r2SCAN meta-GGA gives an O atom (bonded to 1 In, 1 Ga and 1 Zn at 1.86 to 2.04 Å) in amorphous 2:3:1 indium-gallium-zinc oxide (pristine, quenched model 2) (remark: such values missed their lab check; a learned potential made the glass) a nuclear quadrupole coupling constant C_Q of ¹⁷O of 4.91 MHz and an EFG asymmetry parameter η of 0.81.
PW6B95-D3(BJ)//ωB97X-D3(BJ) predicts that the gas-phase reaction Si(CH3)3(N(CH3)2) + Si(NH2)4 → Si(CH3)3(NH2) + Si(NH2)3(N(CH3)2) (second reactant: a molecular model of an amino group; surface modeled: silicon nitride) (remark: not checked against measurements) has a ΔH_rxn at 298 K of 1.9 kJ/mol.
optB88-vdW//rev-vdW-DF2 predicts that the decomposition of chemisorbed or physisorbed Si2H6 to surface-bound SiH3SiH2 and H on Ni/Si-terminated NiSi(111) (remark: not checked against measurements) has a reaction energy E_rxn, non-interacting separate adsorbates of -1.45 eV.
PBE0-D3(BJ)//ωB97X-D3(BJ) predicts that gaseous AlBrI2 (name: bromodiiodoaluminium) (remark: not checked against measurements) has a vertical EA of 0.47 eV, an adiabatic electron affinity Eea of 1.78 eV and a vertical detachment energy (VDE) of the anion of 2.73 eV.
ωB97X-D3(BJ) predicts that gaseous HfO2⁺ (doublet, cation of: hafnium dioxide) has a harmonic vibrational frequency of mode 1 of 3 (ascending order) of 196 cm^-1, a harmonic vibrational frequency of mode 2 of 3 (ascending order) of 606 cm^-1 and a harmonic vibrational frequency of mode 3 of 3 (ascending order) of 1000 cm^-1.
transition-state theory on r2SCAN+rVV10 gives the reaction Hf(NMe2)4 → HfC8H24N4(H)* (in which the surface's O-H bond parts, with what it took from the surface in brackets; Hf(NMe2)4 = tetrakis(dimethylamido)hafnium) on a-HfO2 with an OH site density of 6.7 sites/nm² (A = 1.19 nm², P = 10 Pa) (remark: this method missed its lab check on sticking probabilities; from a constrained structure, not a true saddle; includes a rearrangement of the surface; one patch of a glass that a learned potential made; the product can fall back, so it assumes a further step that takes 1 s; with estimated vibrations) a log10 of the site-normalized net reaction rate in s⁻¹ at 150 °C, with competing channels neglected of 4.1, a log10 of the site-normalized net reaction rate in s⁻¹ at 250 °C, with competing channels neglected of 4.1, a log10 of the site-normalized net reaction rate in s⁻¹ at 350 °C, with competing channels neglected of 2.3 and a log10 of the site-normalized net reaction rate in s⁻¹ at 450 °C, with competing channels neglected of -0.9.
r2SCAN+rVV10 gives single rhodium adatom on a suspended hexagonal SiO2 bilayer without defects (remark: not checked against measurements) a penetration barrier through the sheet from the landing site of 0.25 eV and an activation energy for penetration of the sheet from its lowest-energy site of 0.31 eV.
HSE06 ΔSCF on r2SCAN+rVV10 geometries predicts that a surface Zn atom (bonded to 4 O; 1.0 Å below the adsorbate-free surface's top heavy atom; one of 2 alike) beside intact adsorbed SiF4 on amorphous InGaZnO4 with 6.9 OH per nm² (coverage 0.86 per nm²) (remark: its lab check passed, but had no case like this; one small patch, and a learned potential made the glass; the surface is metastable, as it has a lower form; its calibration, in a metal, may not carry over; a bond of the surface opens) has a Zn 2p3/2 core ionization energy (relative to the vacuum level of the surface with no adsorbate, calibrated using one experimental peak) of 1026.46 eV.
transition-state theory on ωB97M-V//r2SCAN+rVV10 predicts that 1,2-ethanedithiol adsorbed on amorphous Si3N4 surface with 4.3 NH2 nm⁻² and 4.3 NH nm⁻² (1.16 nm² supercell) (remark: not checked against measurements; one patch of a glass that a learned potential made; the slab has a lower form) has an Arrhenius activation energy for molecular desorption (250 °C) of 0.71 eV, a lg(k_des/s⁻¹), molecular desorption, T = 150 °C of 8.0, a lg(k_des/s⁻¹), molecular desorption, T = 250 °C of 9.7, a lg(k_des/s⁻¹), molecular desorption, T = 350 °C of 10.7 and a lg(k_des/s⁻¹), molecular desorption, T = 450 °C of 11.5.
RPBE predicts that the Ni adatom on Al-terminated CsCl-type NiAl(210) (ideal cut, lowest-energy termination) (remark: the same calculation in r2SCAN missed its lab check on pure metals' adatoms) has a migration energy barrier in the [001] direction of 1.01 eV, a Q∥ (E_f + Em) for diffusion parallel to [001], stoichiometric crystal at 300 °C of 1.30 eV, a migration barrier perpendicular to [001] of 1.26 eV and a total activation energy of diffusion (E_form + E_mig), direction perpendicular to [001], stoichiometric crystal at 300 °C of 1.55 eV.
RPBE gives Ta-terminated rock-salt TaN(111), 11 atomic planes thick, sandwiched between CsCl-type RuAl(110) (bottom/middle/top, surface cell ratio 8:12:8, ε_max = 3%, in-plane rotation of close-packed rows between adjacent crystals 7° (lower interface), 7° (upper interface)) (remark: the same calculation in r2SCAN missed its lab check; an idealized interface; a layer is distorted or partly rebuilt) a work of adhesion between the TaN and the upper RuAl of 4.47 J/m2.
DD-RSH-CAM gives a Ru_Al center in ordered In0.125Al0.875N (space group Cm, monoclinic) (ordered compound, not a random alloy, Wyckoff site 4b, 4 × N at d_avg = 1.90 Å) a minimum Ru–N interatomic distance in charge state +3 of 1.84 Å, a displacement of Ru from the lattice site in charge state +3 of 0.06 Å, a minimum Ru–N interatomic distance in charge state +2 of 1.86 Å, a displacement of Ru from the lattice site in charge state +2 of 0.09 Å, a minimum Ru–N interatomic distance in charge state +1 of 1.94 Å and a displacement of Ru from the lattice site in charge state +1 of 0.10 Å.
r2SCAN+rVV10 predicts that the band of the symmetric C-H stretch of CH3 bonded to Si (12 modes per cell) on (101)-oriented α-cristobalite SiO2 with 2.4 O–TMS and 2.4 OH surface groups per 100 Å² (cell area 1.6 nm²) (remark: such values missed their lab check in r2SCAN+rVV10; one of several forms of this termination) has an intensity-weighted ⟨ν̃_harm⟩ of 3019 cm^-1, an anharmonicity-corrected wavenumber (Morse model) of 2892 cm^-1 and a harmonic wavenumber after deuteration (H → D) of 2170 cm^-1.
r2SCAN+rVV10 predicts that polar orthorhombic (Pca21) HfO2 with Sc on 3.12% of the cation sites and F on 1.56% of the anion sites (stress-free, one quasi-random Hf31ScO63F cell) has an effective coordination number (ECN) of Sc of 6.9, a mean bond distance of Sc to its bonded neighbours of 2.145 Å, an effective coordination number (ECN) of Hf of 6.8, a mean bond distance of Hf to its bonded neighbours of 2.131 Å, an effective coordination number (ECN) of O of 3.4 and a mean bond distance of O to its bonded neighbours of 2.129 Å.
r2SCAN + a Boltzmann size-effect model predicts that CsCl-type RhBe ((110) single crystal, in-plane transport perpendicular to [001], fully diffuse surface scattering (p = 0)) (remark: not checked against measurements; its bulk resistivity comes from a calculation that missed its lab check) has a ρ_film (5 nm, 295 K) of 11.8 micro-ohm cm, a ρ_film (10 nm, 295 K) of 8.89 micro-ohm cm and a ρ_film (20 nm, 295 K) of 7.37 micro-ohm cm.
r2SCAN on r2SCAN+rVV10 geometries predicts that the reaction Si-CH3 + H2S → Si-SH + CH4 of one molecule with one Si-CH3 bond in organosilicate glass (SiCOH) with CH3/Si = 2/3 (Si27C18O45H54 model) (a single 1.84 Å bond, picked for its low product energy, between the attacked Si (bound to 3 O, 1 C) and the leaving C (bound to 3 H, 1 Si, angles to the bond 110°, 111°, 111°)) (remark: not checked against measurements; the glass is a bond-switching model) has a relative energy ΔE of the reactant complex (free gas + empty glass = 0) of -0.13 eV.
harmonic transition-state theory on RPBE//rev-vdW-DF2 gives the surface reaction WBr5(ads) + Zn(ads) → WBr4(ads) + ZnBr(ads) on W(110) (remark: only an estimate, as no saddle converged) a log10(kf/s⁻¹) at 200 °C, per site at unit coverages of 9.6, a log10(kf/s⁻¹) at 300 °C, per site at unit coverages of 10.2, a log10(kf/s⁻¹) at 400 °C, per site at unit coverages of 10.5 and a log10 of the reverse rate constant in s⁻¹ at 300 °C, per site at unit coverages of 4.8.
RPBE predicts that N diffusion along the Σ3 (112)[1-10] symmetric tilt grain boundary in bcc Mo (remark: the same calculation in r2SCAN missed its lab check) has an activation energy for diffusion along [1-10] (including any defect formation energy) of 1.49 eV, an activation energy for diffusion along [11-1] (including any defect formation energy) of 1.61 eV, an activation energy in the easiest direction minus the bulk value of 0.80 eV and an activation energy of the triple product sδD_gb minus that of bulk diffusion (easiest direction) of -0.54 eV.
r2SCAN-D4//ωB97X-D3(BJ) predicts that the production of OCH2CF3⁻ plus SiH3 by dissociative attachment of a free electron to vapor-phase SiH3(OCH2CF3) (remark: not checked against measurements) has a thermochemical reaction threshold ΔE(0 K) of 2.04 eV.
transition-state theory on optB88-vdW//r2SCAN+rVV10 gives the reaction HfCp2Cl2 → C10H9Cl2Hf* + H* (by C-H scission, with the H going to the surface's N; HfCp2Cl2 = dichlorobis(cyclopentadienyl)hafnium) on bare (100) face of TiN (A = 1.16 nm², P = 10 Pa) (remark: r2SCAN+rVV10 missed its lab check on sticking probabilities; the product can fall back, so it assumes a further step that takes 1 s; with estimated vibrations) a log10 of the site-normalized net reaction rate in s⁻¹ at 150 °C, with competing channels neglected of -7.3, a log10 of the site-normalized net reaction rate in s⁻¹ at 250 °C, with competing channels neglected of -7.9, a log10 of the site-normalized net reaction rate in s⁻¹ at 350 °C, with competing channels neglected of -8.8 and a log10 of the site-normalized net reaction rate in s⁻¹ at 450 °C, with competing channels neglected of -9.4.
HSE06 on r2SCAN+rVV10 geometries predicts that an unsupported 6-cation-layer Hf0.5Zr0.5O2 (110) slab cleaved from the tetragonal P42/nmc phase (Miller indices referred to a 3.6 × 3.6 × 5.2 Å cell, alternating Hf and Zr planes, 2 NH3 adsorbed per 26 Å² cell on each surface) (remark: not checked against measurements; it may have no barrier to the lower form; only metastable) has a surface formation energy (mean of both faces, relative to the crystal and free NH3 at 0 K) of 1.03 J/m2, an E − E_ref (ref.: bulk monoclinic P21/c with isolated NH3 at 0 K) of 405.9 meV per cation and an adsorption energy per NH3 relative to the bare film (negative if favorable) of -0.639 eV.
r2SCAN + Landauer transport predicts that substitutional Ti on Si sites at the (011) twin boundary in C54 TiSi2 (coverage of 3.53 solute atoms per nm², with c the longest axis and a the shortest) (remark: this method missed its lab check on pure metals' clean boundaries; may not be converged) has a ΔRA relative to the clean boundary of 0.886 fΩ m², an AR of 1.71 fΩ m², a mean electron reflection probability of 51.2 % and a G/A (Landauer) of 0.2986 ×10¹⁵ S/m².
r2SCAN meta-GGA predicts that an In atom (bonded to 5 O; 3.60 Å from the defect) at interstitial H (charge +1; as a hydroxyl; nearest metals Zn at 2.4 Å, In at 2.8 Å, Zn at 2.8 Å, Zn at 2.8 Å and In at 2.9 Å) in amorphous InZnO_x (In/Zn = 1/5) (remark: not checked against measurements; a learned potential made the glass; includes a lasting rearrangement of the glass; without the cell's charged background, about 0.2 eV higher per unit of positive charge; with the core hole its sign may differ) has an initial-state ΔBE(In 1s) vs. the In mean in the defect-free film of -0.09 eV and an initial-state chemical shift of the In 1s XPS binding energy from the same atom's defect-free value of 0.07 eV.
HSE06 hybrid DFT gives C on Al's site next to N on O's site in alpha-Al2O3 (space group R-3c) (charge -1, spin 1/2, about C1 symmetry, nucleus: C with 1 N at 1.38 Å and 2 O at 1.44 Å, part of the defect and with the most spin) (remark: this charge is never the stable one) a smallest-magnitude principal value of the ¹³C hyperfine tensor of 225 MHz, a principal ¹³C hyperfine coupling constant of intermediate magnitude of 226 MHz, a largest-magnitude principal value of the ¹³C hyperfine tensor of 453 MHz and a core spin-polarisation contribution to the ¹³C Fermi contact term of -84.6 MHz.
ωB97M(2)//PBE0-D3(BJ) predicts that the gas-phase reaction SiH3(NMe2) + H2O → SiH3(OH) + HNMe2 (remark: not checked against measurements) has an enthalpy of reaction at 298 K of -34.2 kJ/mol.
r2SCAN+rVV10 predicts that the band of the Ge-H stretch of GeH bonded to three Si (one mode per cell) at the reacting site before the step H* + H* → H2(g) (at neighbouring atoms of two dimers in one row (Si-H and Ge-H)) on otherwise adsorbate-free Si(001)(2×1) (cell area 2.4 nm²) has a vibrational frequency in the harmonic approximation of 2086 cm^-1, an anharmonicity-corrected wavenumber (Morse model) of 2006 cm^-1 and a harmonic wavenumber after deuteration (H → D) of 1485 cm^-1.
r2SCAN+rVV10 gives a cluster of 4 Bi atoms on the bare AlN(10-10) surface (unreacted with the surface) (remark: this method missed its lab check) an energy of the heaped or upright form less the flat-lying form of 0.96 eV.
r2SCAN+rVV10 gives the reaction Ge-H* + GeCl4 → Ge-Cl* + GeHCl3 on Ge(100)-(2×1) with two H per dimer, one on each dimer atom (1.28 nm² supercell) (remark: this method missed its lab check on barriers) a reaction barrier from the adsorbed state of 1.16 eV and a TS energy relative to separated reactants of 0.79 eV.
harmonic transition-state theory on rev-vdW-DF2 gives the decomposition of surface-bound AlH(CH3)2F to surface-bound AlH(CH3)F and CH3 on aluminum-terminated RuAl(100) (remark: this method missed its lab check on barriers; an earlier saddle may be higher) a log10 of the forward rate coefficient in s⁻¹ at 200 °C of 6.0, a log10 of the forward rate coefficient in s⁻¹ at 300 °C of 7.2, a log10 of the forward rate coefficient in s⁻¹ at 400 °C of 8.0 and a log10 of the reverse rate constant in s⁻¹ at 300 °C, per site at unit coverages of 6.3.
HSE06 hybrid DFT predicts that a vacant O site near the interface of SiO2 on both polar faces of GaN (3.6 Å inside the a-SiO2 layer, measured from interface 1 with the Ga-face (0001) of GaN, site bonded to 2 Si atoms) (remark: one site in one model; a nearby site is lower; a lower state of another sort isn't counted; not converged with the cell's size; this method missed its lab check) has an Et − Ev (+2/0), GaN of 2.37 eV, a distance below the GaN CBM of the Fermi level at which charge states +2 and 0 have equal formation energy of 0.84 eV, a (+2/0) charge transition level above the VBM of amorphous SiO2 of 3.43 eV and an EC − Et (+2/0, a-SiO2) of 4.04 eV.
ωB97M-V/C-PCM//B3LYP-D4 predicts that the aqueous cleavage of the Si-F bond of Si(OSiH3)2(OH)-F (a cluster model of fluorinated SiO2) by acid hydrolysis with H3O⁺ (3 extra explicit H2O, [etchant] = 1 M, associative pathway) (remark: this method missed its lab check; probably too high, as the hydronium must stay beside the bond) has a largest free energy barrier at 25 °C measured from the reactants or any preceding minimum of 95.3 kJ/mol and a common logarithm of the transition-state theory (TST) rate per bond per second in 1 molar etchant at 25 °C of -3.9.
RPBE//rev-vdW-DF2 predicts that an adlayer of MeCp on Al/Sc-terminated Al3Sc(111) (surface cell area 2.03 nm²) (remark: not checked against measurements; the surface itself rearranges) has a ΔEf per adsorbate at 2.5 nm^-2 vs. CH4(g) and H2(g), mean of 7.00 eV, a ΔEf per adsorbate at 3.0 nm^-2 vs. CH4(g) and H2(g), mean of 7.20 eV, a ΔEf per adsorbate at 3.4 nm^-2 vs. CH4(g) and H2(g), mean of 7.46 eV and a ΔEf per adsorbate at 3.9 nm^-2 vs. CH4(g) and H2(g), mean of 7.82 eV.